Computed values

1. Ga4Cd (C2/m): r²SCAN (remark: doubtful: it relaxed to a cell whose proportions differ from the given one's by over 8%) density of states within about 0.2 eV of the Fermi level 0.290 states/eV per atom, Drude plasma energy (mean over directions) 6.322 eV, resistivity times mean free path, ρλ (mean over directions) 13.55 10⁻¹⁶ Ω m²
2. RuAl (P2_13), in the PtAl lattice: HSE density of states within about 0.2 eV of the Fermi level 0.544 states/eV per atom
3. BaRh2O6 (P-31m): HSE density of states within about 0.2 eV of the Fermi level 0.094 states/eV per atom, shear modulus (Hill average) 35.83 GPa, Young's modulus (Hill average) 95.76 GPa, elastic constant C11 215.6 GPa, elastic constant C12 130.3 GPa, elastic constant C13 47.87 GPa
4. CuInSb (Fmmm): LDA density of states within about 0.2 eV of the Fermi level 0.375 states/eV per atom
5. Co2HfSi2 (I4/mmm), (110) plane strained biaxially by +2%: r²SCAN density of states within about 0.2 eV of the Fermi level 0.433 states/eV per atom, energy relative to the unstrained cell 13.94 meV/atom, mean in-plane stress, positive in tension 8.287 GPa
6. CoNiCuAl3 (P3m1): r²SCAN density of states within about 0.2 eV of the Fermi level 0.394 states/eV per atom, Drude plasma energy (mean over directions) 4.898 eV, Drude plasma energy (in the basal plane) 5.064 eV, Drude plasma energy (along c) 4.549 eV, resistivity times mean free path, ρλ (mean over directions) 12.57 10⁻¹⁶ Ω m², resistivity times mean free path, ρλ (in the basal plane) 11.68 10⁻¹⁶ Ω m²
7. TiV2S3Se3 (P3m1): HSE06+D3(BJ) density of states within about 0.2 eV of the Fermi level 0.105 states/eV per atom, spin polarisation near the Fermi level 62.81 %, largest spin moment on one atom 1.287 μB
8. NbPd2Al (P4/mmm): AM05 density of states within about 0.2 eV of the Fermi level 0.597 states/eV per atom, mean Fermi velocity 4.711 10⁵ m/s
9. ZrRuAuZn (Pmmm), in the ZrRuRhZn lattice: r2SCAN+rVV10 density of states within about 0.2 eV of the Fermi level 0.703 states/eV per atom, mean Fermi velocity 3.476 10⁵ m/s
10. NbInO2 (R-3m), in the VInO2 lattice: HSE density of states within about 0.2 eV of the Fermi level 0.327 states/eV per atom, mean Fermi velocity 3.489 10⁵ m/s
11. Ta2BeCo3 (R-3m), on the lattice of Ta2BeNb3: r2SCAN+rVV10 density of states within about 0.2 eV of the Fermi level 0.688 states/eV per atom, spin polarisation near the Fermi level -25.61 %, largest spin moment on one atom 2.142 μB
12. HfPdGa2 (P4/mmm): HISS density of states within about 0.2 eV of the Fermi level 0.324 states/eV per atom, mean Fermi velocity 8.394 10⁵ m/s
13. NbW2C2N (Amm2): vdW-DF-cx density of states within about 0.2 eV of the Fermi level 0.140 states/eV per atom
14. CoCuAl2 (P4/mmm), on the lattice of TiCuAl2: r²SCAN density of states within about 0.2 eV of the Fermi level 0.353 states/eV per atom, mean Fermi velocity 6.140 10⁵ m/s, spin polarisation near the Fermi level -37.23 %, largest spin moment on one atom 1.365 μB, Drude plasma energy (mean over directions) 5.898 eV, Drude plasma energy (in the basal plane) 5.502 eV
15. Sr2Au2ZnSi5 (Amm2), [100] axis strained uniaxially by -0.5%: LDA density of states within about 0.2 eV of the Fermi level 0.357 states/eV per atom, energy relative to the unstrained cell 0.121 meV/atom, uniaxial stress, positive in tension -0.357 GPa
16. Ta3Ru4Cu (Pmmm), [001] axis strained uniaxially by +1.5%: HISS+SOC density of states within about 0.2 eV of the Fermi level 0.085 states/eV per atom, energy relative to the unstrained cell 3.295 meV/atom, uniaxial stress, positive in tension 4.803 GPa
17. TiW2 (Fd-3m): r²SCAN density of states within about 0.2 eV of the Fermi level 0.422 states/eV per atom, Drude plasma energy (mean over directions) 4.652 eV, resistivity times mean free path, ρλ (mean over directions) 15.82 10⁻¹⁶ Ω m²
18. hcp Sr (P6_3/mmc): LDA density of states within about 0.2 eV of the Fermi level 1.355 states/eV per atom, mean Fermi velocity 2.153 10⁵ m/s, shear modulus (Hill average) 6.15 GPa, Young's modulus (Hill average) 15.98 GPa, energy relative to the fcc structure 2.39 meV/atom, Poisson's ratio (Hill average) 0.299 [experiment: Sr (α (A1), Fm-3m): shear modulus 6.03 GPa (298 K), Young's modulus 15.7 GPa (298 K), Poisson's ratio 0.28 (298 K)]
19. Mo3VSi4 (Pmmm): r²SCAN density of states within about 0.2 eV of the Fermi level 0.668 states/eV per atom
20. ScTiP2 (R-3m), P = 5 GPa: r²SCAN density of states within about 0.2 eV of the Fermi level 0.483 states/eV per atom, mean Fermi velocity 4.648 10⁵ m/s
21. Mo2AlC (P6_3/mmc), in the Ta2AlC lattice: r2SCAN+SOC density of states within about 0.2 eV of the Fermi level 0.555 states/eV per atom
22. Ca2FeCo3Si2P2 (C2), (001) plane strained biaxially by -1.2%: mTASK density of states within about 0.2 eV of the Fermi level 0.402 states/eV per atom
23. hcp Cd (P63/mmc), at 3 GPa: GGA-PBEsol density of states within about 0.2 eV of the Fermi level 0.219 states/eV per atom, mean Fermi velocity 14.04 10⁵ m/s, Drude plasma energy (mean over directions) 8.132 eV, Drude plasma energy (in the basal plane) 7.714 eV, Drude plasma energy (along c) 8.907 eV, resistivity times mean free path, ρλ (mean over directions) 11.84 10⁻¹⁶ Ω m²
24. Ru2IrNi2Al5 (P4mm), [100] axis strained uniaxially by -3%: rVV10 density of states within about 0.2 eV of the Fermi level 0.445 states/eV per atom